Simulation summary

Y5AuGa4 (P4/mmm, #123) | DFT-r2SCAN | ⟨q_Bader⟩(Y) 1.52 e | ⟨q_Bader⟩(Au) -1.77 e | ⟨q_Bader⟩(Ga) -1.45 e
La2Ru3Si5 (Ibam, #72) | DFT-r2SCAN | ρλ product along the least favorable axis 68.3 ×10⁻¹⁶ Ω m²
CsPbFe2Br8 (Cm) | r2SCAN+U+rVV10 | Vzz(Cs) -6.55 ×10²¹ V/m² | quadrupole asymmetry parameter for cesium 0.73 | absolute value of eQV_zz/h at the cesium nucleus 0.543 MHz | highest-frequency Cs NQR line 0.110 MHz | Vzz(Pb) -6.14 ×10²¹ V/m² | quadrupole asymmetry parameter for lead 0.56
olivine-type LiInGeO4 | DFT-r2SCAN | average electron effective mass 0.35 m0